Computed values

Crystal	Space group	Case	Theory	Result
K1 Na2 P1	No. 59	-	SOGGA11-X	calculated lowest direct band-gap energy E_dir 2.288 eV
Mo4 Si3 W1	No. 140	[100]–[001] shear strain: +1.5%	DFT-PBEsol	electronic density of states near the Fermi level (within about 0.4 eV) 0.659 states/eV per atom; ΔE vs. the undeformed cell 1.084 meV per atom; shearing stress (τ) 1.647 GPa